Calculated properties

## clean Cu(111), RuO4 adsorbed on a full inhibitor layer of pyridine (bound by pyridine → C5H4N* + ½ H2; 4.7 per nm²), less one molecule per cell,, 1.48 nm² cell
rev-vdW-DF2//r²SCAN+rVV10 results
remark: not checked against measurements
adsorption energy for molecular (undissociated) adsorption, negative if favorable: -2.67 eV

## the reaction CHCCHC(C)CHC* → CCHC(C)CHC* + CH* on Ru(10-11)
optB88-vdW//rev-vdW-DF2 results
remark: not checked against measurements
energy of reaction with all species adsorbed separately: -0.99 eV

## ScAl (Pm-3m), 0.2 at.% excess Al
RPBE + dilute-defect thermodynamics results
remark: the same calculation in r2SCAN missed its lab check on diffusion in compounds
Q_eff (E_f + E_m) for diffusion via Al vacancies at 300 °C: 3.07 eV
Q_eff (E_f + E_m) for diffusion via Sc vacancies at 300 °C: 1.43 eV
apparent diffusion activation energy at 300 °C, Al antisite–vacancy complex mechanism, formation plus migration: 1.24 eV
apparent diffusion activation energy at 300 °C, Sc antisite–vacancy complex mechanism, formation plus migration: 4.58 eV
effective activation energy for divacancy-mediated diffusion at 300 °C (formation + migration): 2.55 eV
apparent activation energy for interstitial-mediated diffusion at 300 °C, Al interstitial, formation plus migration: 3.32 eV

## theta-Al2O3 (C2/m), F on O's site next to a vacancy of O, in its lowest form at each charge
DFT (r2SCAN) results
remark: not checked against measurements
P_min (q = +1, E_F at VBM), lowest principal value of the elastic dipole tensor P_ij (P > 0 for expansion): -4.6 eV
intermediate principal value of the elastic dipole tensor (positive = expansive) for charge state +1, Fermi level at the VBM: -0.9 eV
elastic dipole tensor, max. principal value (q = +1, E_F at VBM, > 0 for expansion): 2.2 eV

## amorphous In-Ga-Zn oxide (In:Ga:Zn = 2:1:2), In atom (bonded to 6 O; 3.84 Å from the defect) at an O vacancy holding one H (charge +1; as H on metal; the missing O was bonded to 3 In and 1 Ga; nearest metals Ga at 1.9 Å, In at 2.2 Å, In at 2.4 Å, In at 2.5 Å and Ga at 3.4 Å)
HSE06 on r²SCAN geometries results
remark: such values missed their lab check, which had only other elements; a learned potential made the glass
¹¹⁵In quadrupolar coupling constant C_Q: 209 MHz

## Si(111), with one H on each top Si atom, etch step (*Si)2SiBr2 + Br(g) → (*Si)SiBr3 + *Si• (Br• breaking the Si-Si back bond; once the site has reacted with 1 HBr), 1.15 nm² cell
r²SCAN+rVV10 results
remark: the path was followed in a higher electronic state
equilibrium length of the newly formed Si-Br bond in the optimized product structure: 2.24 Å

## amorphous In-Ga-Zn-O (In:Ga:Zn = 5:1:3), O atom (neighbours Zn at 1.92 Å (which has 5 O), Zn at 2.04 Å (4 O), In at 2.17 Å (5 O), In at 2.18 Å (6 O); 2.52 Å from the defect) at interstitial H (charge -1; as H on metal; nearest metals In at 1.9 Å, In at 2.1 Å, Ga at 2.2 Å, Zn at 3.0 Å and Zn at 3.1 Å)
LAK on r²SCAN geometries results
remark: such values missed their lab check; a learned potential made the glass; usually not the lowest form at this charge; the sign means little, as η is near 1
¹⁷O quadrupole coupling C_Q (eQV_zz/h): -0.74 MHz
η_Q: 0.97

## the gas-phase dissociative electron attachment e⁻ + TaCl3(OEt) → TaCl3⁻ + OEt
PBE0-D3(BJ)//ωB97X-D3(BJ) results
remark: not checked against measurements; a ground state's spin is unsure; a structure keeps a stray imaginary mode
E_th (thermochemical, 0 K): 3.03 eV

## dissociative electron attachment to gas-phase SnH2(AsH3) yielding H⁻ and SnH(AsH3)
CCSD(T)//ωB97X-D3(BJ) results
remark: not checked against measurements
E_th (thermochemical, 0 K): 1.96 eV

## gas-phase dissociation SnHEt3⁺ → SnHEt2 + C2H5⁺
ωB97M-V//ωB97X-D3(BJ) results
remark: not checked against measurements
0 K dissociation energy: 2.55 eV

## YI2(OH) → YI2 + OH (gas phase)
B2GP-PLYP-D3(BJ)//ωB97X-D3(BJ) results
remark: not checked against measurements
bond dissociation energy (BDE) at 0 K: 5.48 eV

## amorphous HfO2 with 6.7 OH per 100 Å² of surface, reaction O-[C4H12NSi]* + HfCl4 → O-HfCl3* + [C4H12NSi]Cl at a full inhibitor layer of bis(dimethylamino)dimethylsilane (bound by SiMe2(NMe2)2 + H* → SiC4H12N* + C2H7N; 1.7 per nm²), 1.19 nm² cell, gas at 10 Pa
transition-state theory on ωB97M-V//r²SCAN+rVV10 results
remark: not checked against measurements; an unconfirmed saddle; one patch of a glass that a learned potential made; with estimated vibrations
log10 of the first-order rate constant for reaction of the adsorbed species, in s⁻¹, at 250 °C: -18.9

## gaseous CH3OSi(CH3)2OSi(CH3)2OCH2
ωB97M-V//ωB97X-D3(BJ) results
remark: not checked against measurements
electron affinity (adiabatic, anion rearranged): 1.51 eV

## W (Im-3m), in biaxial tension in (111), equal strains in the plane, free along its normal
DFT (PBEsol) results
remark: past the first instability in r2SCAN
mean in-plane Cauchy stress at a biaxial strain of 12%: 45.9 GPa
mean in-plane Cauchy stress at a biaxial strain of 14%: 49.0 GPa
mean in-plane Cauchy stress at a biaxial strain of 16%: 51.0 GPa
mean in-plane Cauchy stress at a biaxial strain of 18%: 52.1 GPa
mean in-plane Cauchy stress at a biaxial strain of 20%: 52.3 GPa
mean in-plane Cauchy stress at a biaxial strain of 22%: 51.8 GPa

## aq. reaction yielding HF + SiF3(OP(O)(OH)2) from SiF4 + H3PO4, undissociated molecules at 1 mol/L in pure water, no explicit solvent
ωB97M-V/SMD//B3LYP-D4 results
remark: checked against only a few measurements; the continuum hydrates HF too weakly
Δ_rG(25 °C): 36.2 kJ mol⁻¹
electronic energy of reaction: 29.7 kJ mol⁻¹

## SiO2 (amorphous, 4.1 surface F per nm²), C atom (in C2H4O; bonded to 3 H and C) of reacted MeCHO (inserted into a surface Si-O bond), coverage 0.69 per nm²
HSE06 ΔSCF on r²SCAN+rVV10 geometries results
remark: not checked against measurements; one small patch, and a learned potential made the glass; the surface is metastable, as it has a lower form; other products may be lower
core-level C 1s binding-energy shift (relative to C bonded to 3 H and C in gaseous MeCHO): -0.85 eV

## tetragonal BaNi2As2, r2SCAN structure
r²SCAN + Boltzmann transport with a constant mean free path results
remark: this method missed its lab check; a component's sign depends on the scattering that is assumed; the bands' parts of the mean Hall coefficient nearly cancel, so unequal scattering could change even its sign; so anisotropic that a polycrystal's value can lie far from the mean
295 K ordinary Hall coeff. (low field, B along a, − for electrons, + for holes): -0.884 ×10⁻¹⁰ m³/C
low-field ordinary Hall coeff. (295 K, B ∥ c, n-type negative): 0.485 ×10⁻¹⁰ m³/C
direction-averaged ordinary low-field Hall coefficient R_H at 295 K (negative for electrons): -0.428 ×10⁻¹⁰ m³/C

## gaseous SnCl2(OH2), name: aquadichlorotin
ωB97X-D3(BJ) results
zero-point vibrational energy: 0.739 eV
harmonic frequency of the softest vibrational mode: 111 cm-1
highest vibrational frequency in the harmonic approximation: 3825 cm-1

## gas-phase oxidative addition Rh(MeCp) + NH3 → RhH(MeCp)(NH2)
ωB97X-D3(BJ) results
entropy of the singlet transition state relative to the separated reactants at 298 K and 1 bar: -155.3 J/(mol K)
zero-point vibrational energy contribution to the enthalpy of activation from separated reactants along the singlet path: -2.3 kJ mol⁻¹

## free pair of neutral bromine and silver atoms, lowest electronic state found, relative to the separate atoms
scalar-relativistic MP2 results
remark: not checked against measurements
pair interaction energy at an interatomic distance of 0.45 Å: 3369.2 eV
pair interaction energy at an interatomic distance of 0.5 Å: 2406.3 eV
pair interaction energy at an interatomic distance of 0.6 Å: 1333.6 eV
pair interaction energy at an interatomic distance of 0.7 Å: 799.0 eV
pair interaction energy at an interatomic distance of 0.8 Å: 490.9 eV
pair interaction energy at an interatomic distance of 0.9 Å: 299.3 eV

## metal-insulator-metal stack of monoclinic (001) HfO2 with (111) TiN electrodes, model's 17 Ti atoms bonded to three N and two O in the electrode in a stack
PBEsol on r²SCAN geometries results
remark: atoms' shifts narrowly missed their lab check; one small model of the interface
mean ΔE_B(Ti 2p) (initial state, relative to the electrode-interior mean): -0.26 eV
lowest initial-state Ti 2p chemical shift referenced to the mean peak position inside the electrode: -0.47 eV
highest titanium 2p core-level binding-energy shift (initial state) from the average over the interior of the electrode: -0.09 eV

## ferroelectric o-phase (Pca21) Hf0.5Zr0.5O2 (001) layer between two grounded Ti-terminated TiN (111) contacts, 8 cation planes thick, ordered alloy, rock-salt TiN strained to fit the film, abrupt single-domain model, polarization counted from cubic fluorite, with 1/2 N added for each outermost cation at its top interface
PBEsol on r²SCAN+rVV10 geometries results
remark: not checked against measurements
energy asymmetry between the polar states, E(P_up) − E(P_down): 0.00 J/m²

## monoclinic Ga2O3, V_Ga-N_O associate, charge -1, spin 1/2, on the Ga site with 4 O at a mean 1.84 Å and the O site with 3 Ga at a mean 1.87 Å, about C1 symmetry, nucleus: Ga with 6 O at 1.93 to 2.05 Å, 2.9 Å from the atom with the most spin
PBEsol on HSE06 geometries results
remark: this charge is never the stable one
⁶⁹Ga quadrupolar coupling constant C_Q: -6.75 MHz
spin-up minus spin-down electron count in the atom's Voronoi cell: 0.005 electrons

## bare Mo(110), Ru atom (in O2Ru; bonded to 2 O, and to 4 Mo of the surface) of reacted RuO4 (split into ORu (on Mo) and 3 × O (on Mo)), coverage 0.89 per nm²
PBEsol ΔSCF on r²SCAN+rVV10 geometries results
remark: its lab check passed, but had no case like this; its calibration, in a metal, may not carry over; other products may be lower; less sure for a transition metal in a compound
ruthenium 3d5/2 electron binding energy below the Fermi level after calibration against a single experimental peak: 279.25 eV